r²SCAN predicts that the (11-22) face of CaTa4O11 (P6_322) has a γ_surf of 1.31 J/m^2. r2SCAN+rVV10 predicts that the (101) face of Cu2GeTeS2 (Imm2) (remark: may be polar) has a γ_surf of 0.52 J/m^2. r2SCAN+rVV10 predicts that Al8As7P (F-43m) has a r2SCAN Boltzmann-transport lattice thermal conductivity κ_l along the best-conducting direction at 300 K of 64.57 W m-1 K-1 and a gain in phonon thermal conductivity at 300 K on removing isotope scattering (r2SCAN with a dispersion correction) of 0 %. r²SCAN predicts that ZrNi4As2 (P42/mnm) (remark: the magnetic order is undecided) has a magnetization M of 0.08 Bohr magnetons per atom. r²SCAN predicts that PrRh2P (Cmcm) has a heat of formation of -1.12 eV/atom. r²SCAN gives LaMn2Ge2 (I4/mmm) an incompressibility of 79 GPa. DD-r2SCANH with spin-orbit coupling predicts that RbNaCd3O4 (Cm) has a computed energy band gap of 2.48 eV. the RPA on formation and cohesion (on r2SCAN's orbitals) gives CaCoC (P2_1/c) (remark: from ferromagnetic hcp Co) an ACFDT-RPA formation energy of -0.06 eV/atom. r2SCAN+rVV10 gives the (103) surface of YCu2Ge2 (I4/mmm) a γ_surf of 1.27 J/m^2. r²SCAN predicts that Sr5Zn6 (Cmmm) has a ρ(300 K) for 8 nm × 8 nm wire (r2SCAN, SOC-corrected where applicable) of 35.5 μΩ cm, a r2SCAN Drude scattering time τ of electrons at 300 K, including any SOC correction of 8.0 fs, an electrical resistivity due to phonon scattering at 77 K in the Ziman approximation, using r2SCAN with any correction for spin-orbit interaction of 8.91 μΩ cm, a bare plasma frequency from the r2SCAN functional, after any correction for spin-orbit effects of 3.81 eV, a (1/ρ)(dρ/dT) of the phonon-limited resistivity at 300 K in r2SCAN with any SOC correction of 0.343 % per K and an electrical resistivity anisotropy ratio (max/min) of 3.50. HSE06 predicts that NdHfSbO6 (P312) (remark: 4f levels left out) has a computed energy band gap of 5.24 eV. r2SCANh predicts that Y3AlO6 (Cmc21) has a computed minimum direct band gap of 6.10 eV, a bandgap calculated with spin–orbit coupling (SOC) of 5.96 eV, a density ρ of 4.99 g/cc and an energy above the convex hull of competing phases of 17 meV atom⁻¹.